DFT results

r²SCAN gives an ytterbium substitutional on lutetium (Yb_Lu) in LuBi2O4I [P4/mmm, tetragonal] (1/4 substitution) a cell length a of 3.870 Å, a length of lattice vector c of 10.07 Å, an average of the 8 shortest interatomic distances from the doping site of 2.412 Å and a relative change in volume per atom of 3.405 %. Experimentally, BeO (P63mc) has a = 2.695, c = 4.39 Å (wurtzite) and a density of 3.01 g/cm³ (theoretical density). r²SCAN predicts that wurtzite BeO [P63mc] has a cell length a of 2.694 Å, a length of lattice vector c of 4.376 Å, a crystal density of 3.019 g/cm³, a mean nearest-neighbour distance of 1.645 Å and a mean separation ⟨d⟩ between oxygen and its 4 closest neighbors of 1.647 Å. HSE gives a selenium substitutional on sulfur (Se_S) (site 1 of 2) in SrCa5S6 [C2/m, monoclinic] (1/18 substitution) a cell length a of 7.071 Å, a cell length b of 12.25 Å, a length of lattice vector c of 7.070 Å, an average of the 6 shortest interatomic distances from the doping site of 2.934 Å and a relative change in volume per atom of 0.742 %. HSE predicts that Mg8Sc8Sn8PN23 [P1, triclinic] has a cell length a of 8.089 Å, a cell length b of 8.109 Å and a length of lattice vector c of 10.55 Å. r²SCAN gives Zr8C3N4 [C2/m, monoclinic] a cell length a of 9.270 Å, a cell length b of 9.290 Å and a length of lattice vector c of 6.560 Å. r²SCAN gives As substituting for Si (next to 4 Mo, 6 Si and 2 W) in W2TiMoSi4 [Pmm2] (1 in 16) a cell length a of 3.171 Å, a cell length b of 7.266 Å, a length of lattice vector c of 10.35 Å, an average of the 12 shortest interatomic distances from the doping site of 2.844 Å and a relative change in volume per atom of 0.923 %. GGA-PBEsol predicts that Ge substituting for Ga (site 2 of 3) in Tb2CoGa8 [P4/mmm] (6.25% Ge) (remark: not the ground state) has a cell length a of 4.155 Å, a length of lattice vector c of 10.92 Å, an average of the 12 shortest interatomic distances from the doping site of 2.958 Å and a relative change in volume per atom of 0.157 %. r2SCAN+D3(BJ) gives MoVS2Se2 [P-6m2] a cell length a of 3.243 Å and a length of lattice vector c of 12.47 Å. GGA-PBEsol gives a manganese substitutional on iron (Mn_Fe) in RuFeP2 [Pmc2_1, orthorhombic] (1/8 substitution) a cell length a of 3.025 Å, a cell length b of 5.980 Å, a length of lattice vector c of 5.316 Å, an average of the 6 shortest interatomic distances from the doping site of 2.275 Å and a relative change in volume per atom of -0.006 %. r²SCAN predicts that Li7AuN2 [Cmmm, orthorhombic] has a cell length a of 6.385 Å, a cell length b of 10.40 Å and a length of lattice vector c of 3.836 Å. When MgTe (P63mc) is measured, a = 4.53, c = 7.406 Å (wurtzite, 300 K). HSE gives wurtzite MgTe [P6_3mc, hexagonal] a cell length a of 4.577 Å and a length of lattice vector c of 7.446 Å. r²SCAN gives In substituting for Si (site 4 of 4) in Sn2GeSi2 [Imm2] (12.5% In) a cell length a of 4.223 Å, a cell length b of 4.200 Å, a length of lattice vector c of 30.37 Å, an average of the 4 shortest interatomic distances from the doping site of 2.682 Å and a relative change in volume per atom of 2.824 %. r²SCAN predicts that Co7Ge3Si [P3m1, trigonal] has a cell length a of 3.905 Å and a length of lattice vector c of 10.01 Å. r²SCAN gives Sc substituting for Zr in hexagonal ZrP [P63/mmc] (6.25% Sc) a cell length a of 3.708 Å, a length of lattice vector c of 12.57 Å, an average of the 6 shortest interatomic distances from the doping site of 2.653 Å and a relative change in volume per atom of 0.106 %. HSE gives a tungsten substitutional on niobium (W_Nb) in LiSc2NbO6 [R3, rhombohedral] (1/4 substitution) a cell length a of 5.273 Å, a length of lattice vector c of 14.36 Å, an average of the 6 shortest interatomic distances from the doping site of 1.974 Å and a relative change in volume per atom of -0.293 %. r²SCAN gives an indium substitutional on titanium (In_Ti) in baddeleyite-type TiO2 (1/8 substitution) a cell length a of 4.878 Å, a cell length b of 4.900 Å, a length of lattice vector c of 5.102 Å, an average of the 7 shortest interatomic distances from the doping site of 2.169 Å and a relative change in volume per atom of 3.624 %.